Simulation summary

A surface Ir atom (bonded to 9 Ir, and to C of the adsorbate; 0.2 Å above the adsorbate-free surface's top heavy atom) beside the adsorbed product of the step W(CO)6 → W(CO)5* + CO* on uncovered (111) face of iridium (θ = 0.98 nm⁻²) was studied in RPBE ΔSCF on r2SCAN+rVV10 geometries (remark: its lab check passed, but had no case like this; the product may have lower forms), where its Ir 4f7/2 binding energy (referenced to the Fermi level, calibrated to one measured line) equals 61.01 eV and its XPS chemical shift of Ir 4f7/2 from the substrate component equals 0.20 eV.